{"compound": "Ba6 Hf1 O14 Sn3", "space_group": "Amm2", "method": "r2SCAN meta-GGA", "electron effective mass m* [m0]": 0.46}